Calculated properties

VASP (PBE) run on VV⁰ in 3C-SiC with cap Ge and back Sn at (+0.5, +0.5, +0.5)% strain finished: zero-field splitting D = 1467 MHz, contact coupling a of ¹³C at C1 = 67.9 MHz, dipolar coupling b of ¹³C at C1 = 19.4 MHz
PBE spin-spin tensor run on NV⁻ center in diamond with three Si atoms at cap sites under (+1.2, +1.2, 0)% strain finished: zero-field splitting D = 2386 MHz, rhombic splitting E = 3.62 MHz